{"compound": "Co(0001) (clean surface)", "system": "surface Co atom (bonded to 9 Co, and to C of the adsorbate; 0.2 Å above the adsorbate-free surface's top heavy atom; one of 3 alike) beside intact adsorbed tricarbonyl(1,3-cyclohexadiene)ruthenium, surface concentration Γ = 1.19 nm⁻²", "method": "r²SCAN ΔSCF on r²SCAN+rVV10 geometries", "remark": "its lab check passed, but had no case like this; about the mean of a spin-split line", "Co 2p3/2 core-level shift with respect to the substrate line [eV]": -0.04, "Co 2p3/2 XPS shift due to initial-state effects, measured from the substrate's own peak [eV]": -0.07, "final-state component of the Co 2p3/2 CLS (referenced to the substrate line) [eV]": 0.03}
{"compound": "Cu(100) (clean surface)", "system": "Co atom (in C6H5CoO; bonded to 6 C, and to 4 Cu of the surface) of the adsorbed product of the step CoCp(CO)2 → Co(C5H5)(CO)* + CO*, surface concentration Γ = 0.99 nm⁻²", "method": "RPBE ΔSCF on r²SCAN+rVV10 geometries", "remark": "not checked against measurements; the product may have lower forms; less sure for a transition metal in a compound", "core-level Co 2p3/2 binding-energy shift (relative to Co bonded to 7 C in gaseous CoCp(CO)2, after adding the adsorbate-free surface's work function) [eV]": -3.23}
{"compound": "hydroxylated (-111) surface of monoclinic ZrO₂ with 4.5 bridging OH groups per nm²", "system": "Co atom (in C12H10Co2O6; bonded to 4 C and Co, and to O of the surface) of reacted dicobalt hexacarbonyl tert-butylacetylene (rearranged), surface concentration Γ = 0.75 nm⁻²", "method": "r²SCAN ΔSCF on r²SCAN+rVV10 geometries", "remark": "not checked against measurements; other products may be lower; less sure for a transition metal in a compound", "core-level Co 2p3/2 binding-energy shift (relative to Co bonded to 5 C and Co in gaseous CCTBA) [eV]": -0.81, "initial-state part of the Co 2p3/2 shift (relative to Co bonded to 5 C and Co in gaseous CCTBA) [eV]": -0.06, "final-state (screening) part of the Co 2p3/2 shift (relative to Co bonded to 5 C and Co in gaseous CCTBA) [eV]": -0.75}
{"compound": "clean CoSi₂(111) surface with Si–Co–Si trilayer termination", "system": "surface Co atom (bonded to 7 Si, and to Si of the adsorbate; 0.5 Å below the adsorbate-free surface's top heavy atom) beside intact adsorbed SiH3, surface concentration Γ = 0.91 nm⁻²", "method": "r²SCAN ΔSCF on r²SCAN+rVV10 geometries", "remark": "its lab check passed, but had no case like this", "Co 2p3/2 core-level shift with respect to the substrate line [eV]": 0.18, "Co 2p3/2 XPS shift due to initial-state effects, measured from the substrate's own peak [eV]": 0.24, "final-state component of the Co 2p3/2 CLS (referenced to the substrate line) [eV]": -0.06}